Computed values

* TiNbGe4 in Amm2, (010) surface, 7.4 Å film: PBE work function 4.47 eV
* PdPt5Ge3 (010) surface in Amm2, t_film = 17.3 Å: PBEsol mean distance to the nearest neighbour 2.484 Å, distance between the film's outermost nuclei 15.63 Å, shortest distance between two atoms 2.382 Å
* In3GaP2As2 in R3m: r2SCAN lattice constant a 4.171 Å, lattice constant c 40.90 Å
* Cd4SSe3 in Cm: r²SCAN+D3(BJ)-ATM (remark: doubtful: it includes the strain energy of another functional's geometry) formation energy -0.76 eV/atom